Simulation summary

PET-OMat-S (machine-learned potential) predicts that tetragonal AlIrRh₂ in P4/mmm, tetragonal has an elastic tensor component C44 of 140.0 GPa, an isotropic Poisson ratio (VRH) of 0.276, a longitudinal sound velocity v_l (polycrystalline) of 5.549 km/s, a S-wave velocity of the polycrystalline material of 3.085 km/s and a Debye temperature from elastic wave velocities of 424.3 K.